formula & system & method & remark & mean energy of the lowest majority-spin Ce f level in the conduction band (above the valence band edge) [eV] & bottom of the lowest majority-spin Ce f level in the conduction band (above the valence band edge) [eV] & top of the lowest majority-spin Ce f level in the conduction band (above the valence band edge) [eV] & filling of the lowest majority-spin Ce f level in the conduction band [%] & share on Ce of the lowest majority-spin Ce f level in the conduction band [%] \\
\hline
InGaZnO4:Ce (R3m, 11.1% substitution on the Zn site, [Ce] = 1.4×10²¹ cm⁻³) & crystalline, Ga and Zn in distinct layers, ordered neutral dopants, lattice constants fixed at pristine r2SCAN values, SOC neglected & r²SCAN & not checked against measurements & 3.16 & 3.15 & 3.16 & 90 & 98 \\